Simulation summary

Compound	Theory	Remark	Result
adsorbed Mg monomer at a type-B step (triangular microfacet) on Ti(0001)	transition-state theory on PBEsol	the same calculation in r2SCAN+rVV10 missed its lab check on barriers; only a scale, as the barrier is under 3 kT	k_terrace per path for hopping (T = 25 °C) 1.6e+11 s⁻¹; k_terrace per path for hopping (T = 100 °C) 2.8e+11 s⁻¹; k_terrace per path for hopping (T = 250 °C) 5.4e+11 s⁻¹; k_terrace per path for hopping (T = 400 °C) 7.7e+11 s⁻¹
a single Ti adatom at an A step (with a square microfacet) of Cu(111)	transition-state theory on PBEsol with r2SCAN+rVV10's prefactor	the same calculation in r2SCAN+rVV10 missed its lab check on barriers; the adatom is metastable, as it's lower once it enters or rearranges the surface; only a scale, as the barrier is under 3 kT	k_terrace per path for hopping (T = 25 °C) 1.1e+12 s⁻¹; k_terrace per path for hopping (T = 100 °C) 1.2e+12 s⁻¹; k_terrace per path for hopping (T = 250 °C) 1.2e+12 s⁻¹; k_terrace per path for hopping (T = 400 °C) 1.2e+12 s⁻¹
a single Co adatom at an A step (with a square microfacet) of Ag(111)	transition-state theory on r2SCAN+rVV10	this method missed its lab check on barriers; only a scale, as the barrier is under 3 kT	k_terrace per path for hopping (T = 25 °C) 1.8e+11 s⁻¹; k_terrace per path for hopping (T = 100 °C) 3e+11 s⁻¹; k_terrace per path for hopping (T = 250 °C) 5.2e+11 s⁻¹; k_terrace per path for hopping (T = 400 °C) 7.1e+11 s⁻¹
a single Ir adatom at a close-packed step of Pt(100)	transition-state theory on RPBE with r2SCAN+rVV10's prefactor	the same calculation in r2SCAN+rVV10 missed its lab check on barriers; the adatom is metastable, as it's lower once it enters or rearranges the surface; functionals disagree on its spin	k_terrace per path for hopping (T = 25 °C) 2.7e-09 s⁻¹; k_terrace per path for hopping (T = 100 °C) 4.4e-05 s⁻¹; k_terrace per path for hopping (T = 250 °C) 2.8 s⁻¹; k_terrace per path for hopping (T = 400 °C) 1300 s⁻¹
adsorbed Ag monomer at a type-B step (triangular microfacet) on Al(111)	transition-state theory on RPBE with r2SCAN+rVV10's prefactor	the same calculation in r2SCAN+rVV10 missed its lab check on barriers; only a scale, as the barrier is under 3 kT	k_terrace per path for hopping (T = 25 °C) 1.2e+11 s⁻¹; k_terrace per path for hopping (T = 100 °C) 1.9e+11 s⁻¹; k_terrace per path for hopping (T = 250 °C) 3.4e+11 s⁻¹; k_terrace per path for hopping (T = 400 °C) 4.7e+11 s⁻¹
single adatom of Sb at a step of type A (square microfacet) on Au(111)	transition-state theory on PBEsol with r2SCAN+rVV10's prefactor	the same calculation in r2SCAN+rVV10 missed its lab check on barriers	k_terrace per path for hopping (T = 25 °C) 4.6e+09 s⁻¹; k_terrace per path for hopping (T = 100 °C) 1.6e+10 s⁻¹; k_terrace per path for hopping (T = 250 °C) 6.9e+10 s⁻¹
adsorbed Rh monomer at a type-B step (triangular microfacet) on Ir(111)	transition-state theory on RPBE with r2SCAN+rVV10's prefactor	the same calculation in r2SCAN+rVV10 missed its lab check on barriers	k_terrace per path for hopping (T = 25 °C) 2.6e+08 s⁻¹; k_terrace per path for hopping (T = 100 °C) 1.6e+09 s⁻¹; k_terrace per path for hopping (T = 250 °C) 1.3e+10 s⁻¹; k_terrace per path for hopping (T = 400 °C) 3.9e+10 s⁻¹
a single In adatom at a B step (with a triangular microfacet) of Pd(111)	transition-state theory on RPBE with PBEsol's prefactor	the same calculation in r2SCAN+rVV10 missed its lab check on barriers; the slab's magnetism may be an artefact	k_terrace per path for hopping (T = 25 °C) 6.2e+10 s⁻¹
single adatom of Fe at a step of type A (square microfacet) on Ni(111)	transition-state theory on r2SCAN+rVV10 with RPBE's prefactor	this method missed its lab check on barriers	k_terrace per path for hopping (T = 25 °C) 1.1e+11 s⁻¹
single adatom of Hf at a step of type A (square microfacet) on Co(0001)	transition-state theory on RPBE	the same calculation in r2SCAN+rVV10 missed its lab check on barriers; only a scale, as the barrier is under 3 kT	k_terrace per path for hopping (T = 400 °C) 8.4e+10 s⁻¹
single adatom of Ti at a step of type A (square microfacet) on Mg(0001)	transition-state theory on RPBE with r2SCAN+rVV10's prefactor	the same calculation in r2SCAN+rVV10 missed its lab check on barriers; the adatom is metastable, as it's lower once it enters or rearranges the surface; only a scale, as the barrier is under 3 kT	k_terrace per path for hopping (T = 25 °C) 1.5e+11 s⁻¹; k_terrace per path for hopping (T = 100 °C) 2.4e+11 s⁻¹; k_terrace per path for hopping (T = 250 °C) 4.4e+11 s⁻¹; k_terrace per path for hopping (T = 400 °C) 6.1e+11 s⁻¹